Simulation summary

Mg6GeSb in P4/nmm, spin-orbit: if heavy
functional: the Boltzmann equation for a metal (r²SCAN, scaled by Ziman's formula, with PBEsol's spin-orbit correction)
phonon-limited resistivity at 77 K by Ziman's formula in r2SCAN, with any correction for spin-orbit coupling: 2.34 μΩ cm